Simulation summary

B3LYP-D4/C-PCM predicts that Si–Si bond scission by aqueous HF2⁻ in Si(SiH3)(SnH3)(OH)-SiH3 (SiGeSn cluster model) (associative pathway, 3 additional explicit waters, etchant concentration 1 mol/L) (remark: this method missed its lab check) has a Gibbs free energy at 25 °C of the upper point relative to the lower point (points taken from the ωB97M-V barrier) of 85.7 kJ mol⁻¹.
DFT-r2SCAN predicts that an O atom (bonded to 2 Ga and 1 Zn; 3.09 Å from the defect) at an O vacancy holding one H (charge +1; as H on metal; the missing O was bonded to 1 In, 1 Ga and 1 Zn; nearest metals Ga at 1.9 Å, In at 2.2 Å, Zn at 2.2 Å, Ga at 3.4 Å and Ga at 3.6 Å) in amorphous InGaZnO_x (In/Ga/Zn molar ratio 1/4/1) (remark: not checked against measurements; a learned potential made the glass; without the cell's charged background, about 0.2 eV higher per unit of positive charge; with the core hole its sign may differ) has an initial-state O 1s core-level shift (CLS) from the mean O binding energy in the defect-free film of -0.10 eV and an O 1s binding energy shift without final-state effects, relative to the same atom in the absence of the defect of 0.20 eV.